| formula | system | theory | remark | Ni Bader charge (ground state) [e] | atoms-in-molecules (AIM) charge on Ni with the core vacancy present and its charge counted [e] |
|---|---|---|---|---|---|
| NiSi(010) (clean surface, Pnma indexing, b = shortest axis) | surface Ni atom (bonded to 6 Si, and to N of the adsorbate; 1.7 Å below the adsorbate-free surface's top heavy atom) beside adsorbed atomic N, coverage 0.89 per nm² | r²SCAN on r²SCAN+rVV10 geometries | the thin slab distorts; the surface is metastable, as it has a lower form | -0.48 | -0.07 |
| clean (110)-oriented NiAl surface | surface Ni atom (bonded to 6 Al and 4 Ni, and to C of the adsorbate; 0.1 Å below the adsorbate-free surface's top heavy atom) beside intact adsorbed COS, coverage 1.08 per nm² | r²SCAN on r²SCAN+rVV10 geometries | at best metastable, as a reacted form is lower | -1.25 | -0.57 |